With r2SCAN+rVV10, we obtain for the reaction O-H* + SiMe3(OEt) → O-SiMe3* + EtOH (first ligand exchange) on amorphous SiO$_{2}$ with an areal OH density of 4.1 groups/nm² (1.45 nm² surface cell) (remark: one patch of a glass that a learned potential made) a ZPE contribution to the surface reaction barrier E$_{a}$, referenced to the adsorbed reactant of 0.03 eV, a zero-point energy correction to the transition-state energy relative to the separated reactants of 0.07 eV, a ΔE$_{ZPE}$ of adsorption, prior to reaction of 0.04 eV and a ZPE contribution to the overall reaction energy, with reactants and products both at infinite separation of 0.02 eV.

With r2SCAN+rVV10, we obtain for the reaction SiH3CH3(g) → SiH3* + CH3* (dissociative adsorption) at two bonded surface atoms (bare Ge and bare Ge) on otherwise H-covered Ge(110) (1.36 nm² cell) a ZPE contribution to the surface reaction barrier E$_{a}$, referenced to the adsorbed reactant of 0.01 eV, a zero-point energy correction to the transition-state energy relative to the separated reactants of 0.03 eV, a ΔE$_{ZPE}$ of adsorption, prior to reaction of 0.02 eV and a ZPE(product) − ZPE(separated reactants) of 0.03 eV.

With r2SCAN+rVV10, we obtain for the reaction PH3(g) → PH2* + H* (dissociative adsorption; PH2 goes to the Si rest atom and H to the Si adatom) at an adatom and the nearest rest atom (bare Si and bare Si) on clean Si(111)-(2×2) with adatoms (1.54 nm² surface cell) (remark: the path was followed in a higher electronic state; the surface has already gained unpaired spins) a ZPE contribution to the surface reaction barrier E$_{a}$, referenced to the adsorbed reactant of -0.05 eV and a ΔE$_{ZPE}$ of adsorption, prior to reaction of 0.10 eV.

Calculations on the reaction AsH3(g) → AsH2* + H* (dissociative adsorption) at the two atoms of one dimer (bare Si and bare Si) on clean Si(001)-2×1, with one As atom in the nearest like top site that isn't bonded to the site (2.36 nm² cell) with r2SCAN+rVV10 (remark: the adsorbed state is at another site) yield a ZPE contribution to the surface reaction barrier E$_{a}$, referenced to the adsorbed reactant of -0.08 eV and a ΔE$_{ZPE}$ of adsorption, prior to reaction of 0.07 eV.

With r2SCAN+rVV10, we obtain for the reaction O-H* + ZnEt2 → O-ZnEt* + C2H6 (first ligand exchange) on amorphous InGaZnO4 with 6.9 OH per nm² (1.16 nm² cell) (remark: one patch of a glass that a learned potential made) a ZPE contribution to the surface reaction barrier E$_{a}$, referenced to the adsorbed reactant of -0.11 eV, a zero-point energy correction to the transition-state energy relative to the separated reactants of -0.11 eV, a ΔE$_{ZPE}$ of adsorption, prior to reaction of 0.01 eV and a ZPE contribution to the overall reaction energy, with reactants and products both at infinite separation of 0.00 eV.

With r2SCAN+rVV10, we obtain for the etch step *OH + *OH → *O + H2O(g) (H2O forming from OH and a neighbouring OH; once the site has reacted with 2 HF) on clean TiO$_{2}$-terminated (001) surface of tetragonal SrTiO$_{3}$ (1.21 nm² surface cell) (remark: the initial surface may have a lower form) a ZPE correction to E$_{a}$ of -0.08 eV and a ZPE correction to ΔE$_{r}$ to the separated products of -0.12 eV.

With r2SCAN+rVV10, we obtain for the ligand transfer F* + Hacac → acac* + HF, which hands acac to a top Al atom (originally bonded to 3 O and 3 F) on fluorinated α-Al$_{2}$O$_{3}$(0001) with 15.3 F/nm² (1.37 nm² surface cell) (remark: the saddle may be that of another motion) a zero-point energy contribution to the activation energy from the adsorbed state of -0.05 eV and a zero-point energy correction to the transition-state energy, relative to the separated reactants of -0.05 eV.

With r2SCAN+rVV10, we obtain for the ligand transfer O* + CCl4 → O-CCl3* + Cl*, which hands Cl to a top Ga atom (originally bonded to 3 O) on adsorbate-free β-Ga$_{2}$O$_{3}$(010) (1.37 nm² surface cell) (remark: its electronic state is in doubt; the surface is metastable, as it has a lower form) a zero-point energy contribution to the activation energy from the adsorbed state of -0.01 eV and a zero-point energy correction to the transition-state energy, relative to the separated reactants of 0.02 eV.

Calculations on the reaction H* + H* → H2(g) (recombinative desorption) at two neighbouring atoms of a step's edge (Si-H and Ge-H) on H/Si(001)-(2×1) with unrebonded SB-type steps (4.73 nm² surface cell) with r2SCAN+rVV10 yield a ΔE$_{ZPE}$ of activation of -0.08 eV.

With r2SCAN+rVV10, we obtain for the reaction SiHCl3(g) → SiHCl2* + Cl* (dissociative adsorption; SiHCl2 goes to the C atom and Cl to the Si atom) at an atom of a step's edge and a top atom bonded to it (bare Si and bare C) on 4H-SiC(000$\bar{1}$) with bilayer-height steps and H termination away from the reaction site (2.62 nm² surface cell) a ZPE contribution to the surface reaction barrier E$_{a}$, referenced to the adsorbed reactant of 0.00 eV, a zero-point energy correction to the transition-state energy relative to the separated reactants of 0.01 eV, a ΔE$_{ZPE}$ of adsorption, prior to reaction of 0.01 eV and a ZPE(product) − ZPE(separated reactants) of 0.06 eV.

With r2SCAN+rVV10, we obtain for the etch step *MoF2 + *F → MoF3(g) (the Mo is an adatom, and takes F from the terrace) on Mo(110) whose terrace holds 3.6 F atoms per nm² (1.12 nm² surface cell) a ZPE correction to E$_{a}$ of -0.02 eV.

With r2SCAN+rVV10, we obtain for the reaction Cl* + H* → HCl(g) (recombinative desorption) at the two atoms of one dimer (Ge-Cl and Ge-H) on otherwise clean 2×1 surface of fully strained Ge$_{0.875}$Sn$_{0.125}$(001) on Ge, in-plane strain −1.9% (2.56 nm² surface cell) (remark: one random arrangement of the alloy) a ΔE$_{ZPE}$ of activation of -0.07 eV and a ZPE correction to the reaction energy, with separated products as the final state of -0.06 eV.

Calculations on the etch step (*N)SiF3 + *Si-F → *N-*Si + SiF4(g), where the two that stay were already bonded before the step (SiF4 leaving, with a neighbour's F; once the site has reacted with 2 HF) on β-Si$_{3}$N$_{4}$(0001) slab whose surface carries 6.0 F atoms and 6.0 NH species per nm² (1.50 nm² surface cell) with r2SCAN+rVV10 (remark: the saddle covers only part of the step) yield a ZPE correction to E$_{a}$ of -0.04 eV.

With r2SCAN+rVV10, we obtain for the reaction O-H* + ZrCl4 → O-ZrCl3* + HCl (first ligand exchange) on amorphous HfO$_{2}$ with an areal OH density of 6.7 groups/nm² (1.19 nm² surface cell) (remark: one patch of a glass that a learned potential made; the saddle may be that of another motion) a ZPE contribution to the surface reaction barrier E$_{a}$, referenced to the adsorbed reactant of -0.10 eV and a zero-point energy correction to the transition-state energy relative to the separated reactants of -0.08 eV.

With r2SCAN+rVV10, we obtain for the reaction NH3(g) + CH3* → NH2* + CH4(g) (exchange with a surface group; the molecule's H atom bonds to the surface group's C atom, and the rest of the molecule stays on the surface) at a surface Al atom next to N on otherwise clean GaN(10$\bar{1}$0) surface (adjacent N-H group, surface supercell of 1.32 nm²) a ZPE contribution to the surface reaction barrier E$_{a}$, referenced to the adsorbed reactant of -0.14 eV, a zero-point energy correction to the transition-state energy relative to the separated reactants of 0.00 eV, a ΔE$_{ZPE}$ of adsorption, prior to reaction of 0.14 eV and a ZPE contribution to the overall reaction energy, with reactants and products both at infinite separation of 0.05 eV.

Calculations on the reaction Sn (second layer) + Si (top layer) → Sn (top layer) + Si (second layer) (direct exchange between the top two layers; the two bonded atoms swap places directly, with no adatom or vacancy to help) on H/Si(001)-(2×1) (2.36 nm² surface cell) with r2SCAN+rVV10 yield a ΔE$_{ZPE}$ of activation of -0.10 eV and a ΔE$_{ZPE}$ of the reaction of -0.03 eV.

With r2SCAN+rVV10, we obtain for the reaction Mg(C5H5)2(g) + H* → MgC5H5* + C5H6(g) (exchange with a surface group; the molecule's C atom bonds to the surface group's H atom, and the rest of the molecule stays on the surface) at a surface N atom on H-terminated GaN(000$\bar{1}$) (75% H coverage of the top-layer atoms, lateral cell area 1.05 nm²) a zero-point correction to the activation barrier (from an intermediate) of -0.08 eV, a zero-point energy correction to the transition-state energy relative to the separated reactants of -0.10 eV, a ΔE$_{ZPE}$ of adsorption, prior to reaction of 0.00 eV and a ZPE contribution to the overall reaction energy, with reactants and products both at infinite separation of -0.06 eV.

Calculations on the reaction GaCH3(g) + H* → GaH(CH3)* (insertion in a surface bond) at a surface P atom on H-covered InP(001)-2×2 (one H on each dimer, 1.39 nm² cell) with r2SCAN+rVV10 yield a ZPE contribution to the surface reaction barrier E$_{a}$, referenced to the adsorbed reactant of -0.07 eV, a zero-point energy correction to the transition-state energy relative to the separated reactants of -0.03 eV, a ΔE$_{ZPE}$ of adsorption, prior to reaction of 0.04 eV and a ZPE(product) − ZPE(separated reactants) of 0.05 eV.

With r2SCAN+rVV10, we obtain for the etch step *Al + *NH2 + HI(g) → *Al-I + NH3(g) (HI turning NH2 into NH3) on NH$_{2}$/NH$_{3}$-terminated AlN(0001) (3:1 ratio, all topmost Al sites occupied) (1.00 nm² surface cell) (remark: the polar slab has an unscreened field; the saddle covers only a later part of the step; the saddle may be that of another motion) a zero-point correction to the activation barrier (from the start of the path) of -0.05 eV and a ZPE correction to the transition-state energy relative to the separated reactants of 0.19 eV.

Calculations on the reaction GeH4(g) → GeH3* + H* (dissociative adsorption) at the two atoms of one dimer (bare Si and bare Si) on clean Si(001)-2x1, one subsurface P just under the site (2.36 nm² surface cell) with r2SCAN+rVV10 yield a ZPE contribution to the surface reaction barrier E$_{a}$, referenced to the adsorbed reactant of -0.02 eV, a zero-point energy correction to the transition-state energy relative to the separated reactants of 0.01 eV, a ΔE$_{ZPE}$ of adsorption, prior to reaction of 0.02 eV and a ZPE(product) − ZPE(separated reactants) of 0.06 eV.

Calculations on the ligand transfer F* + Ga(NMe2)3 → NMe2* + GaF(NMe2)2, which hands NMe2 to a top Hf atom (originally bonded to 6 F) on HfF4(100) (1.52 nm² cell) with r2SCAN+rVV10 yield a zero-point energy contribution to the activation energy from the adsorbed state of 0.00 eV, a zero-point energy correction to the transition-state energy, relative to the separated reactants of 0.02 eV, a zero-point vibrational energy correction to the adsorption energy before reaction of 0.02 eV and a ZPE(separated products) − ZPE(separated reactants) of 0.01 eV.

Calculations on the reaction O-H* + SiMe3(NMe2) → O-SiMe3* + HNMe2 (first ligand exchange) on hydroxylated monoclinic ZrO2(-111), with 2.3 terminal OH, 2.3 bridging OH and 2.3 H2O per nm² (1.33 nm² supercell) with r2SCAN+rVV10 yield a zero-point vibrational energy (ZPVE) correction to the barrier from the adsorbed state of 0.02 eV, a zero-point energy correction to the transition-state energy relative to the separated reactants of 0.02 eV, a ΔE$_{ZPE}$ for reactant adsorption before reaction of 0.00 eV and a ΔE$_{ZPE}$ of reaction, separated products minus separated reactants of 0.02 eV.

With r2SCAN+rVV10, we obtain for the etch step *AlCl2 + *Cl → AlCl3(g) (the Al is an adatom, and takes Cl from the terrace) on RuAl(110) with 6.0 Cl per nm² on its terrace (1.00 nm² cell) (remark: its electronic state is in doubt; r2SCAN+rVV10's magnetism here may be an artefact) a ZPE correction to E$_{a}$ of -0.02 eV and a ZPE correction to ΔE$_{r}$ to the separated products of -0.03 eV.

Calculations on the ligand transfer F* + Al(CH3)3 → CH3* + AlF(CH3)2, which hands CH3 to a top Y atom (originally bonded to 8 F) on YF3(010) (1.66 nm² cell) with r2SCAN+rVV10 (remark: the saddle may be that of another motion) yield a zero-point energy contribution to the activation energy from the adsorbed state of -0.01 eV and a zero-point energy correction to the transition-state energy, relative to the separated reactants of 0.05 eV.